Q: What does mBEEF give for Mg2Ga (C2/m) (remark: doubtful: it includes the strain energy of another functional's geometry)?
A: The ΔE relative to P$\bar{6}$2c is 55.90 meV/atom.